Computed values

2H-WSSe in P63mc, sheet, 1 layer / MS2 (remark: doubtful: it includes the strain energy of another functional's geometry) / formation energy -0.70 eV atom⁻¹
rock-salt ZnO in Fm-3m, (001) surface, 6.4 Å film / PW91 (remark: doubtful: it includes the strain energy of another functional's geometry) / surface energy σ 0.53 J m-2